First-principles data

## orthorhombic O3PtSr (space group Cmcm)
r²SCAN results
εs: 11.9

## trigonal Li2O4SiSr (space group P3_121)
r²SCAN results
maximum longitudinal piezoelectric modulus e: 0.19 C/m²
largest longitudinal piezoelectric charge coefficient: 1.7 pC/N
highest shear-mode piezoelectric charge coefficient: 3.5 pC/N
unsigned hydrostatic piezo coefficient dh: 0.0 pC/N
largest longitudinal piezoelectric voltage constant: 24.0 mV m/N
maximum piezoelectric coupling k² for the thickness mode: 0.3 %

## Rb2Zn3O4 (space group C2/c)
HSE results
high-frequency relative permittivity: 3.32
refractive index: 1.82
refractive index anisotropy (Δn): 0.034
reflectance in the transparent region below the gap: 0.085
electronic polarizability: 14.5 Å³ per formula unit

## hexagonal CuLaSn (space group P6_3/mmc)
r²SCAN results
Tc with μ* = 0.10: 0.00 K
Tc with μ* = 0.16: 0.00 K

## RbBiF6 (space group R-3)
r²SCAN results
εs: 5.4

## Cd3ZnSe4 (space group P-43m)
r2SCAN and r2SCAN+rVV10 results
remark: signs depend on the cell's orientation
ionic contribution to the electro-optic coefficient r41: -0.69 pm/V

## kermesite (OS2Sb2)
r2SCAN+rVV10 results
dNN(Sb–O): 2.02 Å
dNN(Sb–S): 2.44 Å

## triclinic B6Ba2O12Zn (space group P-1)
r²SCAN results
frequency of the strongest IR mode: 1405 1/cm
integrated IR intensity (strongest peak): 2739 km/mol
combined IR intensity of all vibrational modes: 16331 km/mol
highest polar LO phonon frequency: 1532 1/cm

## MoP (space group Pnma)
r²SCAN results
ωp: 3.5 eV
RMS Fermi speed: 0.38 ×10⁶ m/s
ω_log: 24 meV
coupling-weighted RMS phonon energy: 27 meV
λ⟨(ħω)²⟩: 340 meV²
phonon energy at which the cumulative electron-phonon coupling λ(ω) reaches half its total: 23 meV

## KBiP2Se6 (space group P21)
r2SCAN+rVV10 and r2SCAN results
frequency of the strongest IR mode: 511 1/cm
integrated IR intensity (strongest peak): 455 km/mol
combined IR intensity of all vibrational modes: 2216 km/mol
highest polar LO phonon frequency: 524 1/cm

## tetragonal Bi2HfNi4Sb2Zr2 (space group I-42m), at T = 600 K
r²SCAN results
a-axis phonon thermal conductivity κph: 3.1 W/mK
κph ∥ b: 3.1 W/mK
κph ∥ c: 2.7 W/mK

## cinnabar-type HgSe (space group P3221), electrons
r2SCAN with spin–orbit coupling results
remark: The undoped crystal's own electrons and holes change the coefficient by 10 μV/K or more up to 10¹⁸ per cm³ at 900 K, and the second set's often at heavier doping and lower temperature too. Those values hang on the gap, and on giving electrons and holes the same relaxation time. r2SCAN usually makes a gap too narrow. HSE06 gives these bands a gap of 1.40 eV
thermopower S with 1e+18 carriers/cm³ at 300 K: -422 μV K⁻¹
thermopower S with 1e+19 carriers/cm³ at 300 K: -227 μV K⁻¹
thermopower S with 1e+20 carriers/cm³ at 300 K: -64 μV K⁻¹